Simulation summary

WMoTe4 (P21/m) / GGA-PBE / near-Fermi-level density of states (DOS, window half-width ≈ 0.4 eV) 0.330 states/eV per atom